{"compound": "ScRu4Ge2", "space_group": "P42/mnm", "system": "interstitial He", "method": "DFT-PBEsol", "binding energy of an extra helium atom to the host lattice [eV]": -2.24, "ΔV_rel(He_i) [Å^3]": 5.1, "M_tot(host cell + one He atom) − M_tot(host cell) [Bohr magnetons]": 0.00}